Crystal & Symmetry & System & Theory & Remark & Diffusion barrier along [001] without ZPE correction [eV] & Activation energy for migration parallel to [001] including r2SCAN zero-point energy [eV] \\
\hline
Re & P63/mmc & O migration by the interstitial mechanism & PBEsol on rescaled r2SCAN geometries & the same calculation in r2SCAN missed its lab check on diffusivities; reaching this path from the most stable site may cost more & 1.09 & 1.05 \\